## VO2(R), (100) facet, 4.5 Å film
PBEsol+U results
theoretical bandgap: 0.00 eV
observed: bulk VO2 (monoclinic, P21/c): band gap 0.7 eV (low-temperature semiconducting phase)

## PtAu3 (P-6m2), (11-20) surface, 8.4 Å film
PET-MAD-S 1.6 (machine-learned potential) results
surface formation energy: 1.25 J/m^2

## Rh3Ni (Pmmm), (110) surface, 6.5 Å film
HSEsol results
remark: doubtful
workfunction: 4.99 eV

## tetragonal As1 Cu4 (I4/m, no. 87)
N12 results
bulk modulus K: 125 GPa

## orthorhombic Nb1 O8 Ti1 W2 (100) surface (Cmmm, no. 65), 10.1 Å film
MS1 results
density of states N(E) averaged over approximately EF ± 0.2 eV: 0.300 states/eV per atom

## rhombohedral Ge3 S3 Sc2 Te3 (R3m, no. 160), Sc-site Mn (3-fold site), 1 in 6
HSE12 results
net spin magnetization integrated over the cell: 4.445 Bohr magnetons
largest single-site spin moment (m_max): 4.515 Bohr magnetons

## monoclinic Sr2CoWO6, neutral W on the Co site, 40-atom cell
DFT-HSE06 results
density of states N(E) averaged over approximately EF ± 0.4 eV: 0.108 states/eV per atom
spin polarization near the Fermi level: -34.32 %
net spin magnetization integrated over the cell: 11 Bohr magnetons
largest single-site spin moment (m_max): 2.667 Bohr magnetons

## rhombohedral As2 In5 N2 Sb1 (11-20) surface (R3m, no. 160), 6.0 Å film
DFT-HSE06 results
IP: 5.02 eV

## monoclinic Al1 Ge1 Se1 (C2/m, no. 12)
rVV10 results
G_VRH: 20.45 GPa
Young's modulus E in the Hill approximation: 51.66 GPa
Hill-averaged Poisson ratio: 0.263

## NpAu2Si2 (I4/mmm), (100) surface, 4.2 Å film
DFT-r2SCAN results
remark: doubtful
workfunction: 4.30 eV

## TaRuPt2 (P4/mmm)
rVV10 results
density of states N(E) averaged over approximately EF ± 0.4 eV: 0.532 states/eV per atom

## HgZn3S4 (P3m1), (11-20) surface, 5.8 Å film
DFT-HSE06 results
electron affinity χ: 3.60 eV

## AlBNP (R3m), Zn substituting for Al, 1 in 13
DFT (LDA) results
remark: doubtful: it includes the strain energy of another functional's geometry
substitution energy E_sub: 1.89 eV

## rock salt TiN
DFT-r2SCAN results
density of states N(E) averaged over approximately EF ± 0.4 eV: 0.402 states/eV per atom

## tetragonal Cu1 Pd5 Se8 (I-4m2, no. 119), neutral Pd vacancy defect (4-fold site), 28-atom cell
DFT-r2SCAN results
density of states N(E) averaged over approximately EF ± 0.4 eV: 0.467 states/eV per atom

## LiSeAsS (Cm), (010) surface, 5.3 Å film
DFT-PBEsol results
electron affinity χ: 4.07 eV

## tetragonal Li1 N2 U1 (001) surface (I41/amd, no. 141), 13.8 Å film
DFT-PBEsol results
nearest-neighbor distance averaged over all atoms: 2.180 angstrom
extent of the slab's atomic coordinates along the surface normal: 10.89 angstrom
minimum interatomic distance: 2.162 angstrom

## tetragonal Al1 Pd5 Zn4 (P4/mmm, no. 123)
DFT-PBEsol results
atomic volume: 13.8 Å³/atom

## hexagonal La1 Mg1 Pd1 (10-10) surface (P-62m, no. 189), 6.6 Å film
r2SCAN+SOC results
remark: doubtful: it includes the strain energy of another functional's geometry
surface formation energy: 1.04 J/m^2

## monoclinic Al1 Ga1 In1 Se3 (Cm, no. 8)
r2SCAN+rVV10 results
remark: doubtful: it includes the strain energy of another functional's geometry
formation energy: -0.68 eV per atom

## monoclinic Pt1 Se1 Te1 (010) surface (P21/m, no. 11), 9.8 Å film
mBEEF results
workfunction: 5.21 eV

## orthorhombic Pb1 Te4 Zn2 (Fmm2, no. 42)
BEEF-vdW results
density of states N(E) averaged over approximately EF ± 0.4 eV: 0.322 states/eV per atom

## tetragonal Al8 As1 In2 N8 Sb1 (P-4, no. 81)
DFT-PBEsol results
atomic volume: 13.6 Å³/atom

## MgAg2SnTe4 (I-4), Si substituting for Sn, 1 in 5
DFT-r2SCAN results
theoretical widest DOS gap near the Fermi level EF: 0.752 eV
theoretical HOMO-LUMO gap: 0.752 eV